Simulation summary

In3AlP4 (#215) by HSE06 => lattice thermal conductivity along a at 300 K by the Boltzmann equation in HSE06 41.15 W/(m K), lattice thermal conductivity along b at 300 K by the Boltzmann equation in HSE06 41.15 W/(m K), lattice thermal conductivity along c at 300 K by the Boltzmann equation in HSE06 41.15 W/(m K), free path beyond which half of the heat is carried at 300 K by the Boltzmann equation in HSE06 504.5 nm, mean lattice thermal conductivity with one isotope of each element at 300 K by the Boltzmann equation in HSE06 41.43 W/(m K), share of the heat-carrying phonons' scattering that is by four-phonon collisions at 300 K by the Boltzmann equation in HSE06 16.7 %
Y2Cu2Se (#166) by HSE06 (remark: without scattering by electrons; metallic, and in good metals electrons carry most of the heat; the lattice part leaves out scattering by electrons, so may be too high) => lattice thermal conductivity along a at 300 K by the Boltzmann equation in HSE06 3.17 W/(m K), lattice thermal conductivity along b at 300 K by the Boltzmann equation in HSE06 3.17 W/(m K), lattice thermal conductivity along c at 300 K by the Boltzmann equation in HSE06 1.86 W/(m K), mean lattice thermal conductivity with one isotope of each element at 300 K by the Boltzmann equation in HSE06 2.75 W/(m K), lattice thermal conductivity in its best direction at 300 K by the Boltzmann equation in HSE06 3.17 W/(m K)
Ag2CdSiTeSe3 (#8) by HSE06 => lattice thermal conductivity along a at 300 K by the Boltzmann equation in HSE06 0.89 W/(m K), lattice thermal conductivity along b at 300 K by the Boltzmann equation in HSE06 0.89 W/(m K), lattice thermal conductivity along c at 300 K by the Boltzmann equation in HSE06 0.80 W/(m K), free path beyond which half of the heat is carried at 300 K by the Boltzmann equation in HSE06 56.1 nm, mean lattice thermal conductivity with one isotope of each element at 300 K by the Boltzmann equation in HSE06 0.88 W/(m K), share of the heat-carrying phonons' scattering that is by four-phonon collisions at 300 K by the Boltzmann equation in HSE06 23.0 %
SbSe2 (C2/m) by HSE06+D3 => lattice thermal conductivity along a at 300 K by the Boltzmann equation in HSE06 1.19 W/(m K), lattice thermal conductivity along b at 300 K by the Boltzmann equation in HSE06 2.38 W/(m K), lattice thermal conductivity along c at 300 K by the Boltzmann equation in HSE06 0.74 W/(m K), share of the heat-carrying phonons' scattering that is by four-phonon collisions at 300 K by the Boltzmann equation in HSE06 13.0 %, lattice thermal conductivity in its best direction at 300 K by the Boltzmann equation in HSE06 2.38 W/(m K), free path beyond which half of the heat is carried at 300 K by the Boltzmann equation in HSE06 11.4 nm
Ag2MgGeO4 (#82) by HSE06 => lattice thermal conductivity along a at 300 K by the Boltzmann equation in HSE06 1.07 W/(m K), lattice thermal conductivity along b at 300 K by the Boltzmann equation in HSE06 1.07 W/(m K), lattice thermal conductivity along c at 300 K by the Boltzmann equation in HSE06 0.90 W/(m K), free path beyond which half of the heat is carried at 300 K by the Boltzmann equation in HSE06 2.9 nm, mean lattice thermal conductivity with one isotope of each element at 300 K by the Boltzmann equation in HSE06 1.02 W/(m K), share of the heat-carrying phonons' scattering that is by four-phonon collisions at 300 K by the Boltzmann equation in HSE06 37.0 %
La4Sn3 (#220) by HSE06 (remark: without scattering by electrons; metallic, and in good metals electrons carry most of the heat; the lattice part leaves out scattering by electrons, so may be too high) => lattice thermal conductivity along a at 300 K by the Boltzmann equation in HSE06 2.06 W/(m K), lattice thermal conductivity along b at 300 K by the Boltzmann equation in HSE06 2.06 W/(m K), lattice thermal conductivity along c at 300 K by the Boltzmann equation in HSE06 2.06 W/(m K), mean lattice thermal conductivity with one isotope of each element at 300 K by the Boltzmann equation in HSE06 2.08 W/(m K), lattice thermal conductivity in its best direction at 300 K by the Boltzmann equation in HSE06 2.06 W/(m K)
ferric niobate (FeNbO4) (#12) by HSE06 (remark: without scattering by spins) => lattice thermal conductivity along a at 300 K by the Boltzmann equation in HSE06 7.59 W/(m K), lattice thermal conductivity along b at 300 K by the Boltzmann equation in HSE06 10.75 W/(m K), lattice thermal conductivity along c at 300 K by the Boltzmann equation in HSE06 6.77 W/(m K), mean lattice thermal conductivity with one isotope of each element at 300 K by the Boltzmann equation in HSE06 8.41 W/(m K), lattice thermal conductivity in its best direction at 300 K by the Boltzmann equation in HSE06 10.75 W/(m K)
Mg2OS (#59) by HSE06 => lattice thermal conductivity along a at 300 K by the Boltzmann equation in HSE06 7.52 W/(m K), lattice thermal conductivity along b at 300 K by the Boltzmann equation in HSE06 11.13 W/(m K), lattice thermal conductivity along c at 300 K by the Boltzmann equation in HSE06 5.87 W/(m K), free path beyond which half of the heat is carried at 300 K by the Boltzmann equation in HSE06 10.1 nm, mean lattice thermal conductivity with one isotope of each element at 300 K by the Boltzmann equation in HSE06 8.39 W/(m K), share of the heat-carrying phonons' scattering that is by four-phonon collisions at 300 K by the Boltzmann equation in HSE06 13.6 %
SrMg2Ga2N4 (#8) by HSE06 => lattice thermal conductivity along a at 300 K by the Boltzmann equation in HSE06 7.16 W/(m K), lattice thermal conductivity along b at 300 K by the Boltzmann equation in HSE06 13.13 W/(m K), lattice thermal conductivity along c at 300 K by the Boltzmann equation in HSE06 6.88 W/(m K), free path beyond which half of the heat is carried at 300 K by the Boltzmann equation in HSE06 41.8 nm, mean lattice thermal conductivity with one isotope of each element at 300 K by the Boltzmann equation in HSE06 9.11 W/(m K), share of the heat-carrying phonons' scattering that is by four-phonon collisions at 300 K by the Boltzmann equation in HSE06 7.0 %
Ba4SnO6 (#167) by HSE06 => lattice thermal conductivity along a at 300 K by the Boltzmann equation in HSE06 1.92 W/(m K), lattice thermal conductivity along b at 300 K by the Boltzmann equation in HSE06 1.92 W/(m K), lattice thermal conductivity along c at 300 K by the Boltzmann equation in HSE06 2.88 W/(m K), free path beyond which half of the heat is carried at 300 K by the Boltzmann equation in HSE06 13.9 nm, mean lattice thermal conductivity with one isotope of each element at 300 K by the Boltzmann equation in HSE06 2.25 W/(m K), share of the heat-carrying phonons' scattering that is by four-phonon collisions at 300 K by the Boltzmann equation in HSE06 8.8 %
ZnMnO3 (#148) by HSE06 (remark: without scattering by spins) => lattice thermal conductivity along a at 300 K by the Boltzmann equation in HSE06 11.46 W/(m K), lattice thermal conductivity along b at 300 K by the Boltzmann equation in HSE06 11.46 W/(m K), lattice thermal conductivity along c at 300 K by the Boltzmann equation in HSE06 6.69 W/(m K), mean lattice thermal conductivity with one isotope of each element at 300 K by the Boltzmann equation in HSE06 10.00 W/(m K), lattice thermal conductivity in its best direction at 300 K by the Boltzmann equation in HSE06 11.46 W/(m K)
AgIn2SbTe2 (I-4m2) by HSE06 => lattice thermal conductivity along a at 300 K by the Boltzmann equation in HSE06 3.59 W/(m K), lattice thermal conductivity along b at 300 K by the Boltzmann equation in HSE06 3.59 W/(m K), lattice thermal conductivity along c at 300 K by the Boltzmann equation in HSE06 2.14 W/(m K), free path beyond which half of the heat is carried at 300 K by the Boltzmann equation in HSE06 82.8 nm, mean lattice thermal conductivity with one isotope of each element at 300 K by the Boltzmann equation in HSE06 3.12 W/(m K), share of the heat-carrying phonons' scattering that is by four-phonon collisions at 300 K by the Boltzmann equation in HSE06 23.8 %
ilmenite CdTiO3 (R-3) by HSE06 => lattice thermal conductivity along a at 300 K by the Boltzmann equation in HSE06 5.91 W/(m K), lattice thermal conductivity along b at 300 K by the Boltzmann equation in HSE06 5.91 W/(m K), lattice thermal conductivity along c at 300 K by the Boltzmann equation in HSE06 4.94 W/(m K), free path beyond which half of the heat is carried at 300 K by the Boltzmann equation in HSE06 47.2 nm, mean lattice thermal conductivity with one isotope of each element at 300 K by the Boltzmann equation in HSE06 5.63 W/(m K), share of the heat-carrying phonons' scattering that is by four-phonon collisions at 300 K by the Boltzmann equation in HSE06 7.9 %
CaNiAs2O7 (#14) by HSE06 (remark: without scattering by spins) => lattice thermal conductivity along a at 300 K by the Boltzmann equation in HSE06 2.28 W/(m K), lattice thermal conductivity along b at 300 K by the Boltzmann equation in HSE06 1.92 W/(m K), lattice thermal conductivity along c at 300 K by the Boltzmann equation in HSE06 2.06 W/(m K), mean lattice thermal conductivity with one isotope of each element at 300 K by the Boltzmann equation in HSE06 2.02 W/(m K), lattice thermal conductivity in its best direction at 300 K by the Boltzmann equation in HSE06 2.37 W/(m K)
TlZnGaO4 (#160) by HSE06 => lattice thermal conductivity along a at 300 K by the Boltzmann equation in HSE06 15.31 W/(m K), lattice thermal conductivity along b at 300 K by the Boltzmann equation in HSE06 15.31 W/(m K), lattice thermal conductivity along c at 300 K by the Boltzmann equation in HSE06 11.61 W/(m K), free path beyond which half of the heat is carried at 300 K by the Boltzmann equation in HSE06 131.2 nm, mean lattice thermal conductivity with one isotope of each element at 300 K by the Boltzmann equation in HSE06 14.20 W/(m K), share of the heat-carrying phonons' scattering that is by four-phonon collisions at 300 K by the Boltzmann equation in HSE06 7.0 %
CoMnV4O12 (#5) by HSE06 (remark: without scattering by spins) => lattice thermal conductivity along a at 300 K by the Boltzmann equation in HSE06 3.58 W/(m K), lattice thermal conductivity along b at 300 K by the Boltzmann equation in HSE06 2.05 W/(m K), lattice thermal conductivity along c at 300 K by the Boltzmann equation in HSE06 2.00 W/(m K), mean lattice thermal conductivity with one isotope of each element at 300 K by the Boltzmann equation in HSE06 2.45 W/(m K), lattice thermal conductivity in its best direction at 300 K by the Boltzmann equation in HSE06 3.58 W/(m K)